DFT results

We ran DFT-PBEsol on wz-AlN with a cation-site Sc concentration of 41.7% ((0001)-oriented film at +1% epitaxial strain, biaxial, one Al₂₈Sc₂₀N₄₈ special quasirandom structure, uniform switching through the hexagonal layered (h-BN-type) phase) (remark: the same calculation in r2SCAN+rVV10 missed its lab check; real films switch at far lower fields) and found that its intrinsic Ec from the steepest slope of the path (forward) is 9.3 MV/cm and its Ec,int from the path's maximum slope, backward direction is 9.5 MV/cm.

When Y-doped polar orthorhombic (Pca2_1) Hf₀.₅Zr₀.₅O₂ with Y on 6.25% of cation sites, compensating vacancies on 1.56% and uncompensated vacancies on 3.12% of the O sites (zero pressure, single Hf₁₅Zr₁₅Y₂O₆₁ SQS realization, uniform (no nucleation or domain walls) switching via Pbcm with through-plane O displacement past the cations) is calculated with r²SCAN+rVV10 (remark: this method missed its lab check; real films switch at far lower fields), the intrinsic Ec from the steepest slope of the path (forward) is 15.3 MV/cm and the Ec,int from the path's maximum slope, backward direction is 14.2 MV/cm.

We ran DFT (LDA) on polar orthorhombic Hf₀.₅Zr₀.₅O₂ (space group 29) with cation-site Gd at 6.25% and compensating O vacancies on 1.56% of the O sublattice (at zero stress, one Hf₁₅Zr₁₅Gd₂O₆₃ SQS realization, spatially uniform switching, roles of polar and spacer layers exchanged) (remark: the same calculation in r2SCAN+rVV10 missed its lab check; real films switch at far lower fields) and found that its intrinsic Ec from the steepest slope of the path (forward) is 9.7 MV/cm and its Ec,int from the path's maximum slope, backward direction is 7.0 MV/cm.

We ran DFT-r2SCAN on polar orthorhombic ZrO₂ (space group 29) with a cation-site Ce fraction of 6.25% ((111) film, 0% biaxial strain, Zr₃₀Ce₂O₆₄ SQS cell, homogeneous polarization switching via the tetragonal phase) (remark: the same calculation in r2SCAN+rVV10 missed its lab check; real films switch at far lower fields) and found that its intrinsic Ec from the steepest slope of the path (forward) is 8.5 MV/cm and its Ec,int from the path's maximum slope, backward direction is 8.4 MV/cm.